[HSE06 hybrid DFT] Cd3GeO5 in P21: theoretical direct band gap = 2.04 eV, theoretical band-gap energy (incl. SOC) = 2.03 eV